Si3N4, Si PKA, structure: β-Si3N4, coordination: 4 N, cell: 182 atoms, temperature: 0 K, knock-on direction: [-0.23 -0.31 0.54 1], angle from direction to a bonded neighbor: 41°, impact parameter: 0.8 Å to N 3.8 Å ahead, recoil energy: 56.3 eV, one trajectory by r2SCAN molecular dynamics -> kinetic energy of the struck atom (at 3.44 fs) 48.98 eV, kinetic energy of the struck atom (at 5.21 fs) 43.43 eV, kinetic energy of the struck atom (at 7.74 fs) 39.81 eV, kinetic energy of the struck atom (at 11.11 fs) 34.13 eV, kinetic energy of the struck atom (at 16.32 fs) 15.92 eV, kinetic energy of the struck atom (at 25.23 fs) 5.12 eV